Pb$_3$S$_4$Sn (No. 166), 6 GPa by GGA-PBEsol -> volume 23.1 Å³ per atom
InSb (Cmcm), +3.6% biaxial strain in the (010) plane, other dimensions held by LDA -> density of states within about 0.4 eV of the Fermi level 0.464 states/eV per atom
InSr$_4$Zn (No. 123), +2.4% strain along [001], no Poisson relaxation by r²SCAN (remark: without LO-TO splitting) -> highest zone-center phonon frequency 107 cm⁻¹
ZnNi2Sb (Fm-3m), on the lattice of MgNi2Sb by r²SCAN -> density of states within about 0.2 eV of the Fermi level 0.357 states/eV per atom, mean Fermi velocity 6.916 10⁵ m/s, largest spin moment on one atom 0.000 μB
3R-molybdenum(IV) telluride by r2SCAN+rVV10 -> lattice constant a 3.550 Å, lattice constant c 21.37 Å, density 7.497 g/cm³, mean distance to the nearest neighbour 2.724 Å, shortest distance from Mo to its first shell of neighbours 2.724 Å, longest distance from Mo to its first shell of neighbours 2.725 Å [lab value: MoTe2 (P63/mmc): density = 7.7 g/cm³]
MoO$_6$Zn$_3$ (No. 146), (0001) plane strained biaxially by +2% by MGGAC -> calculated band gap 2.30 eV
O$_3$PtSr (No. 74), (100) plane strained biaxially by +2% by HISS -> calculated band gap 2.19 eV
Cu$_2$Sn$_2$YZr (No. 187) by GGA-PBEsol (remark: without LO-TO splitting) -> highest zone-center phonon frequency 220 cm⁻¹
AlGaTiZn (No. 47) by r²SCAN -> density of states within about 0.2 eV of the Fermi level 0.276 states/eV per atom, mean Fermi velocity 6.839 10⁵ m/s, Drude plasma energy (mean over directions) 5.184 eV, resistivity times mean free path, ρλ (mean over directions) 14.57 10⁻¹⁶ Ω m²
CdHg2Zn2Se5 (Imm2) by vdW-DF-cx+U -> calculated band gap 0.00 eV
Hf4V3MoGa4 (I-42m) by GGA-PBEsol -> longitudinal speed of sound in a polycrystal 4.775 km/s, transverse speed of sound in a polycrystal 2.401 km/s, elastic Debye temperature 314.9 K
Al$_3$AsGaN$_3$ (No. 6) by GGA-PBEsol -> transverse speed of sound in a polycrystal 3.992 km/s, elastic Debye temperature 560.5 K
Br$_3$ClOTlV (No. 1) by r2SCAN+rVV10 -> lowest optical phonon at the zone centre (negative if imaginary) 34.04 cm⁻¹
B2 caesium iodide by PET-OMAD-S (machine-learned potential) -> shear modulus (Hill average) 8.13 GPa, Young's modulus (Hill average) 19.92 GPa, elastic constant C11 25.14 GPa, elastic constant C12 5.59 GPa, elastic constant C44 7.18 GPa, Poisson's ratio (Hill average) 0.226 [lab value: shear modulus = 7.37 GPa (CsCl type, 286 K, Hill average of single-crystal elastic constants, ultrasonic pulse), Young's modulus = 18 GPa (cubic, polycrystal, 293 K), C11 = 24.6 GPa (B2, single crystal, 298 K), C12 = 6.61 GPa (CsCl type, single crystal, 298 K, adiabatic), C44 = 6.31 GPa, Poisson's ratio = 0.26 (CsCl type)]
B$_2$F$_8$Ta (No. 12) by r2SCAN+D3(BJ) -> volume 13.7 Å³ per atom
CoPtSi (No. 216), keeping the PtPdSi lattice by HSE -> net magnetic moment 0.46 μB per atom